{"formula": "tetragonal BaDy2O5Pd", "sg": "#127", "xc": "hybrid DFT (HSE06)", "remark": "4f moments left out", "total magnetic moment per atom [μ_B/atom]": 0.00}
{"formula": "cubic Cr2PdTe4", "sg": "#227", "xc": "DFT (r2SCAN)", "formation enthalpy [eV per atom]": -0.39}
{"formula": "tetragonal C4NbV4", "sg": "#87", "xc": "DFT (r2SCAN)", "total magnetic moment per atom [μ_B/atom]": 0.00}
{"formula": "tetragonal KPb2Pd2", "sg": "#139", "xc": "DFT (r2SCAN)", "cell volume per atom [Å3/atom]": 27.1}
{"formula": "cubic Mn2SnZr", "sg": "#225", "xc": "r2SCAN+rVV10", "maximum local magnetic moment [Bohr magnetons]": 3.56, "saturation magnetization [T]": 1.01, "magnitude of the spin polarisation of the Fermi-level density of states [%]": 40, "magnetic energy difference ΔE = E_other − EFM (lowest-energy other order) [meV per magnetic atom]": 64}
{"formula": "triclinic Br7CuLiNb", "sg": "#1", "xc": "hybrid DFT (HSE06)", "calculated VBM–CBM gap [eV]": 1.19}
{"formula": "orthorhombic AgF4Tm", "sg": "#63", "xc": "a learned potential, on a structure that the potential relaxed and DFT didn't", "volume after relaxation with a machine-learning interatomic potential instead of DFT [Å3/atom]": 12.77, "E_f (MLIP energy and geometry, not DFT-relaxed) [eV per atom]": -3.282, "machine-learned force field energy above the hull of competing phases (MLFF-optimised geometry, not optimised by DFT) [meV atom⁻¹]": -5}
{"formula": "layered perovskite rubidium lanthanum tantalate", "xc": "r2SCAN+rVV10", "density [g cm⁻³]": 6.96, "signed distance to the hull of all other phases (positive above) [meV atom⁻¹]": 14, "energy of cohesion [eV per atom]": 7.04}